When Hf_i^0 in HfZr2Pt4Sb4 [I-42m] (vs. pure elements, 33 atoms/cell) is calculated with SevenNet-l3i5 (machine-learned potential), the formation enthalpy is -2.25 eV.
We ran r2SCAN+SOC on Ca6PdAu5 [Cmmm] (remark: doubtful: it includes the strain energy of another functional's geometry) and found that its formation enthalpy is -0.80 eV atom⁻¹.
When a neutral Al-on-Ge antisite in Al5Ge [Cmmm] (36-atom cell) is calculated with r2SCAN+SOC, the N(E) within ~0.4 eV of EF is 0.384 states/eV per atom.
When Hg substituting for In in InAt3 [C2/m] (1 in 8) is calculated with PET-MAD-S 1.6 (machine-learned potential) (remark: doubtful: it includes the strain energy of another functional's geometry), the ΔE_sub is 1.02 eV.
When the (110) surface of WAu [Pm-3m] (13.6 Å film) is calculated with EAM (force field), the surface energy per unit area is 1.09 J m⁻².
When Ni2AuCu (110) [P4mm] (film thickness 7.7 Å) is calculated with MACE-MPA-0 (machine-learned potential), the surface energy per unit area is 1.54 J m⁻².
We ran HSE06 on a slab model of the (110) surface of Au2Al (t ≈ 10 Å, outermost Au atoms replaced with Cu) and found that its computed bandgap energy is 0.00 eV.
When Li2NbF6 (10-10) [P-31m] (film thickness 12.8 Å) is calculated with r2SCAN+rVV10 (remark: doubtful: it includes the strain energy of another functional's geometry), the surface energy per unit area is 0.47 J m⁻².
We ran GGA-PBEsol on Ta3NbCo8Al4 [Pm-3m] and found that its N(E) within ~0.4 eV of EF is 0.536 states/eV per atom, its spin polarisation in the vicinity of the Fermi level is 2.96 %, its maximum atom-resolved spin moment is 0.985 μB, its magnetocrystalline anisotropy K per atom (K > 0 for an easy axis) is 0.000 meV/atom, its Ku is 0.000 MJ/m³ and its orbital moment m_orb of the most strongly magnetic element is 0.048 μB.
We ran PET-OMAD-S (machine-learned potential) on Vac_Y^0 in LaYSbTe [R3m] (vs. pure elements, 28 atoms/cell) and found that its formation enthalpy is 2.72 eV.
We ran r2SCAN+rVV10 on a nanosheet of Hf2TiSe4Te2 [Cm] (1 layer thick) and found that its N(E) within ~0.2 eV of EF is 0.216 states/eV per atom.
We ran r²SCAN on Vac_Mg^0 in MgPt2In [I4/mmm] (supercell of 32 atoms) and found that its mean radial displacement of the defect's first coordination shell (positive outward) is -0.029 Å and its maximum host-atom displacement is 0.163 Å.
When NbNi2Al [P63/mmc] is calculated with r2SCAN+SOC, the N(E) within ~0.4 eV of EF is 0.522 states/eV per atom.
We ran LDA on P_S in CsLaS2 [R-3m] (site fraction 1/14) and found that its computed largest energy gap near the Fermi level is 1.557 eV and its computed HOMO-LUMO energy gap ΔEHL is 0.000 eV.
When CoRuCuAl3 [I4/mmm] is calculated with PET-OMat-S (machine-learned potential), the polycrystalline transverse sound velocity is 3.581 km s⁻¹ and the θD^el is 507.2 K.
We ran GGA-PBEsol on MgAg2TiS4 [I-4] and found that its computed bandgap energy is 1.22 eV.
When Vac_Tl^0 in TlGeF2Br [P-1] (vs. pure elements, 30 atoms/cell) is calculated with r2SCAN+rVV10, the formation enthalpy is 2.58 eV.
When Au8CuSn2 [C2/m] is calculated with HSE06, the computed bandgap energy is 0.00 eV.
When Rh_Mo in 3R-MoS2 (site fraction 1/16) is calculated with rVV10, the net spin magnetic moment per cell is 3 μB and the maximum atom-resolved spin moment is 0.608 μB.
We ran r²SCAN on Lu substituting for Y in MgY2Cu2 [P4/mbm] (6.25% Lu) and found that its N(E) within ~0.4 eV of EF is 0.845 states/eV per atom.
When HfZr3Ni4Ge4 [Pm] is calculated with r²SCAN, the mass per unit volume is 8.770 g cm⁻³, the average distance from each atom to its closest neighbor is 2.515 Å, the cell parameter a is 6.539 Å, the unit-cell edge length b is 3.871 Å, the cell parameter along the c axis is 7.311 Å and the conventional unit-cell parameter β is 90.10 °.
We ran r²SCAN on Vac_Pt^0 in PtCu6Zn [P4/mmm] (supercell of 32 atoms) and found that its mean radial displacement of the defect's first coordination shell (positive outward) is -0.054 Å and its maximum host-atom displacement is 0.056 Å.
When Ca_i^0 in Ca2Pt4Zn3Ga [P-4m2] (vs. pure elements, 30 atoms/cell) is calculated with PET-OMat-S (machine-learned potential), the formation enthalpy is 1.74 eV.
When InTaO4 [C2] is calculated with r²SCAN (remark: doubtful), the hole eff. mass (directional harmonic avg.) is 3.353 m0.
We ran optB86b-vdW on MgZr2ScRu2 [I4mm] (remark: doubtful: it includes the strain energy of another functional's geometry) and found that its E_mix (ref. MgSc3Ru2 and MgZr3Ru2, both P4/mmm) is -2.106 meV/atom.
We ran PET-OMAD-S (machine-learned potential) on Ru3PtZn [C2/c] and found that its arithmetic mean of the Voigt and Reuss shear moduli is 129.9 GPa, its VRH-averaged elastic modulus E is 335.5 GPa, its frequency of the highest optical mode at Γ in the computed cell is 237.4 cm-1, its Poisson's ratio (Hill) is 0.291, its polycrystalline longitudinal elastic wave velocity vl is 5.657 km s⁻¹ and its polycrystalline transverse sound velocity is 3.072 km s⁻¹.
When Na_Ti in ZrTiSe4 [P2/m] (doped with 25% sodium) is calculated with r2SCAN+rVV10, the N(E) within ~0.4 eV of EF is 0.410 states/eV per atom.
When the (001) surface of FeZn2 [I41/amd] (16.3 Å film) is calculated with HSE06, the magnetic moment is 0.91 μB/atom.
When TlHgInBr6 [P312] is calculated with LDA, the electron effective mass m* is 0.47 m0.
When Vac_P^0 (site 4 of 5) in B6P5As [Cm] (vs. pure elements, 24 atoms/cell) is calculated with r2SCAN+rVV10 (remark: doubtful: it includes the strain energy of another functional's geometry), the formation enthalpy is 4.89 eV.
When HfTiMnRh [P4mm] is calculated with PET-OMat-S (machine-learned potential), the arithmetic mean of the Voigt and Reuss shear moduli is 71.51 GPa, the VRH-averaged elastic modulus E is 188.9 GPa, the elastic stiffness constant C11 is 291.9 GPa, the elastic stiffness constant C12 is 109.7 GPa, the elastic stiffness constant C13 is 116.6 GPa and the elastic stiffness constant C33 is 317.4 GPa.
When Ta4Nb3WIr2 [Amm2] is calculated with rMS-RPBEl, the N(E) within ~0.4 eV of EF is 0.621 states/eV per atom.